Calculated properties

We ran DFT-PBEsol on Ga$_2$MgN$_4$Pb [I$\bar{4}$2m, #121] and found that its bulk modulus is 144 GPa.